When the band of the scissor of NH2 bonded to Al (6 modes per cell) on (10-10) surface of AlN with one NH2 group bonded to each outermost aluminum and one hydrogen atom to each outermost nitrogen (0.9 nm² cell) is calculated with r2SCAN+rVV10 (remark: not checked against measurements), the infrared intensity I_⊥ (per cell, field perpendicular to the surface plane) is 110 km/mol.